Simulation summary

Crystal & Space group & Method & E$_f$ [eV per atom] & experiment \\
\hline
CdZn3Te4 & P-43m & HSE & -0.60 & - \\
SmPdSb$_2$ & P4/nmm & r²SCAN & -0.92 & - \\
AgBSe$_2$ & I$\bar{4}$2d & r²SCAN & -0.13 & - \\
CaZr$_2$Ir$_2$ & I4/mmm & r²SCAN & -0.78 & - \\
InAsTe$_3$ & P2$_1$/c & HSE & -0.12 & - \\
BaZnOTe & Cmcm & r²SCAN & -1.79 & - \\
AgHg$_2$GaTe$_4$ & I$\bar{4}$2m & r²SCAN & -0.27 & - \\
Ca$_3$SnSe$_4$ & R$\bar{3}$m & r2SCAN+rVV10 & -1.84 & - \\
SnTe5 & P2/m & optB86b-vdW & -0.06 & - \\
SbS & P$\bar{3}$m1 & optB86b-vdW & -0.21 & - \\
Pd$_5$Cd$_2$In & I4/mmm & r2SCAN+rVV10 & -0.48 & - \\
Ba2N & R-3m & r2SCAN+rVV10 & -0.64 & - \\
Ca$_4$TiN$_4$ & P$\bar{1}$ & r2SCAN+rVV10 & -1.41 & - \\
YFe2Si2 & I4/mmm & r2SCAN+rVV10 & -0.59 & - \\
Zr3V4Fe2 & P-1 & r²SCAN & -0.07 & - \\
TmNiGe & Pnma & r²SCAN & -0.87 & - \\
MnTi$_2$F$_9$ & P$\bar{3}$m1 & r2SCAN+U & -3.47 & - \\
Sr$_2$Pb$_3$O$_8$ & C2/m & r²SCAN & -1.72 & - \\
Cd$_5$Se$_4$S & Imm2 & r2SCAN+rVV10 & -0.73 & - \\
Sr$_3$Ni$_4$Cu$_2$P$_6$ & Immm & r²SCAN & -0.78 & - \\
SrNb2O6 & C2/c & r2SCAN+rVV10 & -3.11 & - \\
C14 Laves phase Na$_2$Ba & P6$_3$/mmc & r²SCAN & -0.02 & - \\
ZnInAsS & R3m & r²SCAN & -0.57 & - \\
NaZnAs & P4/nmm & HSE & -0.51 & - \\
TiTa3B8 & P6/mmm & r²SCAN & -0.80 & - \\
Mn$_6$O$_{11}$(OH) & Cc & r²SCAN & -1.93 & - \\
shandite-type Ni$_3$In$_2$S$_2$ & - & r2SCAN+rVV10 & -0.50 & - \\
aluminum selenide & I4$_1$md & r2SCAN+rVV10 & -0.97 & Al2Se3 (phase not stated): formation enthalpy = -129 kcal/mol (298 K) \\
L11 silver antimony telluride & - & r²SCAN & -0.10 & AgSbTe2 (Fm-3m): formation enthalpy = -44.5 kJ/mol, or -0.115 eV/atom (298 K, EMF) \\
LiGdCuTe4 & Pmm2 & r²SCAN & -0.76 & - \\
chalcopyrite BeSiAs$_2$ & I$\bar{4}$2d & HSE06+D3 & -0.28 & - \\
In$_3$TeSe$_3$ & C2/m & r2SCAN+rVV10 & -0.58 & - \\